Q: What does r2SCAN give for Co_{Ga} in beta-gallium oxide [C2/m] (global-minimum configuration found for each charge state) (remark: the spin is unsure; not checked against measurements)?
A: The lowest eigenvalue of the elastic dipole tensor in charge state 0 (positive for lattice expansion) is -4.1 eV, the middle principal value of the elastic dipole tensor P_ij at q = 0 (positive = expands the crystal) is -3.6 eV and the P_1 in the 0 charge state (elastic dipole principal values ordered P_1 ≥ P_2 ≥ P_3, positive for dilatation of the crystal) is -3.5 eV.

Task: estimate the PBEsol ΔSCF on r²SCAN+rVV10 geometries result for an S atom (bonded to H and C, and to Si of the surface) of intact adsorbed EtSH on adsorbate-free β-Si3N4(0001) (surface coverage 0.67 nm⁻²) (remark: not checked against measurements; the surface is metastable, as it has a lower form; at best metastable, as a reacted form is lower).
Answer: S 2p3/2 BE shift from S bonded to H and C in ethyl mercaptan vapor 1.02 eV

Task: estimate the optB88-vdW//rev-vdW-DF2 result for the dissociation of adsorbed SiH3 into adsorbed SiH2 and H on Ir(111) (remark: the same calculation in rev-vdW-DF2 missed its lab check; no saddle was found on the path).
Answer: barrier along the proposed path, relative to the adsorbed reactant 0.00 eV

Q: What does ωB97M-V//ωB97X-D3(BJ) give for the gas-phase reaction Si(CH3)2(N(CH3)2)2 + Si(OH)(OSiH3)3 → Si(OH)(CH3)2(N(CH3)2) + Si(OSiH3)3(N(CH3)2) (second reactant: a molecular model of a lone silanol; surface modeled: silica)?
A: The κ_Eck at 100 °C for the highest-lying TS is 1, the κ_Eck at 200 °C for the highest-lying TS is 1, the κ_Eck at 300 °C for the highest-lying TS is 1 and the κ_Eck at 400 °C for the highest-lying TS is 1.

Q: What does HISS give for a near-interface arsenic vacancy at the Al2O3/In0.5Ga0.5As(001) interface with cation termination (1.9 Å into the In0.5Ga0.5As from interface 2, the lower cation-terminated (001) face of In0.5Ga0.5As against Al2O3, at a site bonded to 2 Ga + 2 In, Fermi level at the VBM of In0.5Ga0.5As, against grey As) (remark: one site in one model; the defect moves or rebonds away from this site; includes a wider rearrangement of the stack; not checked against measurements)?
A: The formation energy (q = -3) is 6.61 eV.

Task: estimate the r²SCAN-D4//ωB97X-D3(BJ) result for the gas-phase dissociation InMe2(GeH3) → InMe2 + GeH3 (remark: not checked against measurements).
Answer: ΔE_diss(0 K) 2.47 eV

Task: estimate the LAK on r²SCAN geometries result for an In atom (neighbours O at 2.03, 2.14, 2.15 and 2.63 Å; H at 1.75 Å; nearest metal In at 2.99 Å; 1.75 Å from the defect) at an O vacancy holding one H (charge +1; as H on metal; the missing O was bonded to 2 In and 2 Zn; nearest metals In at 2.1 Å, In at 2.3 Å, Zn at 2.5 Å, Zn at 3.1 Å and In at 3.7 Å) in amorphous In-Ga-Zn oxide (In:Ga:Zn = 2:1:2) (remark: such values missed their lab check, which had only other elements; a learned potential made the glass).
Answer: ¹¹⁵In NQCC (C_Q) -422 MHz and η (EFG) 0.17

Task: estimate the r2SCAN result for N/Al3Lu(111) (L1_2, 1 adatom/cell) (lateral cell area of 120 Å²).
Answer: mean length of the Al–N bonds joining the added atoms to the substrate 1.81 angstrom and mean length of the Lu–N bonds joining the added atoms to the substrate 2.09 angstrom

Task: estimate the HSE06 (relaxed in HSE06) result for H at an interstitial site in amorphous In-Ga-Zn oxide (In:Ga:Zn = 1:1:4 at. ratio) (156-atom model no. 3, E_F = E_CBM, chemical potential from ½H2) (remark: a learned potential made the glass; not checked against measurements).
Answer: formation energy of the most favorable site in the +1 charge state -0.90 eV, energy of formation at the most favourable site (charge -1, only the hydride included at -1) 0.63 eV and formation energy at the energetically preferred site for a hydroxyl beside a pair of trapped electrons, net charge -1 0.46 eV

Q: What does optB88-vdW//rev-vdW-DF2 give for a layer of adsorbed SiH on silicon-terminated Mo5Si3 (110) (simulation cell of 1.01 nm² in the surface plane) (remark: not checked against measurements; lies above a mixture of thinner and denser layers in rev-vdW-DF2)?
A: The E_f per adsorbate at 4.0 nm⁻² (average, referenced to SiH4(g) and H2(g)) is -0.38 eV.

Q: What does PBEsol give for the amorphous phase of Mo80C20 (structure obtained by quenching the liquid) (remark: a learned potential made the glass)?
A: The mass-to-volume ratio m/V is 9.63 g/cm3.

Task: estimate the r2SCAN result for vacant O site in amorphous In–Ga oxide (In:Ga = 1:5) (mean over samples, E_F = E_CBM, vs. ½O2) (remark: a learned potential made the glass; not checked against measurements).
Answer: formation energy of the most favorable site in the +2 charge state 2.60 eV and formation energy of the most favorable site in the 0 charge state 2.91 eV

Task: estimate the PBEsol ΔSCF on r²SCAN+rVV10 geometries result for an O atom (bonded to 3 Ru of the surface) of the adsorbed product of the step OMe* → O* + CH3* (earlier: OMe is adsorbed alone) on clean Ru(0001) surface (surface coverage 0.99 nm⁻²) (remark: not checked against measurements; the product may have lower forms).
Answer: core-level O 1s binding-energy shift (relative to O bonded to H and C in gaseous MeOH, after adding the adsorbate-free surface's work function) -3.34 eV

Task: estimate the optB88-vdW//r²SCAN+rVV10 result for the reaction SiH3Cl → SiH3* + Cl* on dried a-SiO2 with strained, exposed Si sites and 1.4 free OH/nm² (lateral cell area: 1.45 nm²) (remark: r2SCAN+rVV10 missed its lab check on barriers; one patch of a glass that a learned potential made; the slab has a lower form).
Answer: barrier height measured from the adsorbed state 0.64 eV and saddle-point energy relative to the isolated reactants 0.09 eV

Q: What does optB88-vdW//rev-vdW-DF2 give for HCl adsorbed on Si-terminated tetragonal MoSi2(112) precovered with 9.7 N per nm² (1.24 nm² cell) (remark: the same calculation in rev-vdW-DF2 missed its lab check on clean surfaces; the surface itself rearranges; an adsorbed state may be short-lived; only a state on top of the layer, and a chemisorbed one may have been missed; the layer has a lower arrangement that the search missed; may include a further rebuilding of the surface)?
A: The binding energy to the surface (negative if bound) is -0.41 eV.

Task: estimate the HSE06 result for Br on O's site in ZnInGaO4 [R3m] (on the 3a site with 1 Ga + 3 Zn neighbours at a mean 1.98 Å).
Answer: d_NN(Br–Zn) at q = +1 2.40 angstrom and displacement of Br from the lattice site in charge state +1 0.32 angstrom

Task: estimate the transition-state theory on rev-vdW-DF2//r²SCAN+rVV10 result for the reaction SiMe3(NMe2) → C5H14NSi* + H* (by C-H scission, on the surface's metal atoms; SiMe3(NMe2) = (dimethylamino)trimethylsilane) on TiN(100) (clean surface) (cell footprint 1.16 nm², gas pressure set to 10 Pa) (remark: this method missed its lab check on sticking probabilities; assumes that the H is carried off).
Answer: log10 of the net turnover frequency in s⁻¹ at 150 °C, neglecting competing reactions -8.8, log10 of the net turnover frequency in s⁻¹ at 250 °C, neglecting competing reactions -7.7, log10 of the net turnover frequency in s⁻¹ at 350 °C, neglecting competing reactions -6.9 and log10 of the net turnover frequency in s⁻¹ at 450 °C, neglecting competing reactions -6.3

Task: estimate the BEEF-vdW on rescaled rev-vdW-DF2 geometries result for a single Ga_Al defect in the first atomic layer of RhAl(110) (Al/Rh termination) (remark: the same calculation in rev-vdW-DF2 missed its lab check on pure metals).
Answer: E_form(Ga_Al) with respect to GaH3(g) − 3/2 H2(g) and solid Al -1.12 eV and energy of the impurity at this site relative to the same kind of site 4.3 Å deep (negative means more stable here) -0.61 eV

Q: What does r²SCAN+rVV10 give for the reaction Ga (adatom) + In (top layer) → Ga (top layer) + In (adatom) (incorporation of an adatom) on InN(10-10) surface without adsorbates (1.61 nm² slab cell) (remark: not checked against measurements)?
A: The incorporation energy (negative if favourable) is -1.19 eV.

Q: What does r2SCAN give for Co on Mg's site in MgO [Fm-3m] (in its lowest form at each charge) (remark: the supercell may bias an open shell's anisotropy; a doubtful electronic state; not checked against measurements)?
A: The principal value of the isotropic elastic dipole tensor, P, for q = 0 (positive = expansive) is 0.5 eV.

Task: estimate the ωB97M-V//ωB97X-D3(BJ) result for the gas-phase dissociation GeF4(SMe2)⁺ (in loosely held pieces) → GeF3(SMe2) + F⁺ (remark: not checked against measurements).
Answer: ΔE of dissociation at 0 K 13.58 eV

Task: estimate the a mean-field microkinetic model on optB88-vdW//rev-vdW-DF2 (worse than guessing on published processes) result for thermal ALD of Rh on Rh(111) from Rh(EtCp)(CO)2, then O2, then CH3OH (doses: 10 Pa for 2 s then 100 Pa for 10 s then 100 Pa for 10 s, with 5 s purges) (remark: this model missed its lab check; the model has no sink for the precursor's carbon, so any that stays limits growth).
Answer: T_min of the ALD window (scan range 50–400 °C) 175 °C

Task: estimate the optB88-vdW//rev-vdW-DF2 result for a layer of adsorbed NH on silicon-terminated NbSi2 (10-12) (simulation cell of 1.53 nm² in the surface plane) (remark: not checked against measurements).
Answer: E_f per adsorbate at 0.7 nm⁻² (average, referenced to NH3(g) and H2(g)) -1.13 eV

Q: What does PBE0-D3(BJ)//ωB97X-D3(BJ) give for the gas-phase dissociation InMe2Cl → InMe2 + Cl (remark: not checked against measurements)?
A: The ΔE_diss(0 K) is 4.28 eV.

Q: What does harmonic transition-state theory on RPBE//rev-vdW-DF2 give for O–Si bond cleavage in adsorbed SiO, leaving O* and Si*, on θ-CuAl2(001) with Al termination?
A: The log10 k_f(200 °C) in s⁻¹ is 8.2, the log10 k_f(300 °C) in s⁻¹ is 9.0, the log10 k_f(400 °C) in s⁻¹ is 9.6, the log10 of the backward rate constant in site⁻¹ s⁻¹ at 300 °C and unit coverages is -2.1 and the log10 of the reactive sticking probability at 300 °C is 0.0.

Task: estimate the PBEsol result for sigma-5 (310)[001] symmetric tilt grain boundary in fcc Al with Si impurity (solute coverage of one atom per 1.01 nm²) (remark: only its sign in r2SCAN was checked against measurements).
Answer: ΔW_sep per solute atom (Rice-Wang), as-cleaved solute site, negative for embrittlement -0.15 eV

Q: What does r²SCAN+rVV10 on rev-vdW-DF2 geometries give for an ordered monolayer of the phosphonic acid C2H7O3P (R-PO(OH)2 → RPO3H* + H*, R = ethyl, H* on a surface anion) on bare monoclinic HfO2(001) substrate (packing density 2.53 molecules/nm², 2 per supercell) (remark: not checked against measurements; protons moved, so the layer isn't quite the equation's product; includes a rearrangement of the surface)?
A: The energy change per molecule on reaction of the gas with the uncoated surface (negative if energy is released) is -4.45 eV.

Task: estimate the r²SCAN+rVV10 result for P42/nmc tetragonal Hf0.5Zr0.5O2 containing 6.25% tin on the metal sites (epitaxially strained to the (001) plane of the polar phase at 0% biaxial strain, in its own lowest-energy orientation, single Hf15Zr15Sn2O64 SQS).
Answer: effective CN of O 3.1 and average bond length of O 2.129 angstrom

Q: What does rev-vdW-DF2 give for an ordered monolayer of the amine C18H39N (R-NH2 → RNH2*, R = octadecyl) on bare Cu(100) surface (packing density 4.51 molecules/nm², 2 per supercell) (remark: this kind of calculation missed its lab check; such changes were mostly too negative)?
A: The ΔΦ is -2.66 eV.

Q: What does LDA give for perovskite (SrTiO3)_8 containing 6 substitutional Hf at Ti positions (one special quasirandom structure, stress-free geometry, space group P21, pseudocubic a ≤ b ≤ c, mechanically clamped single domain at 0 K) (remark: not checked against measurements; the cell is polar, so this may be a frozen ferroelectric's response; omits the quantum motion that keeps real SrTiO3 non-polar)?
A: The large-signal permittivity along a over ±1 MV/cm is 43.5, the induced dipole moment per unit volume along a at 1 MV/cm is 3.76 μC/cm2 and the dielectric energy density under a field of 1 MV/cm applied along a is 1.87 J/cm³.

Task: estimate the ωB97M-V//r²SCAN+rVV10 result for atomic H adsorbed on Ge(111), with one Cl on each top Ge atom (coverage of 0.80 nm⁻²) (remark: not checked against measurements; distant slab atoms move, so it may depend on the cell's size; at best metastable, as a reacted form is lower in r2SCAN+rVV10).
Answer: ΔE_ads (negative means binding) -0.55 eV and adsorption energy E_ads, with ½ E(H2) as the adsorbate reference 1.81 eV

Task: estimate the DD-PBE0 on HSE06 geometries result for Cu_{Si} in silicon-I (charge 0, spin 1/2, about Cs symmetry, nucleus: Si with 4 Si at 2.36 to 2.37 Å, 4.46 Å from the atom with the most spin, mean of 2 alike) (remark: not the lowest state that a search found; not HSE06's ground state; may be spin-contaminated; sensitive to the k-mesh).
Answer: Voronoi atomic spin population ρ 0.023 electrons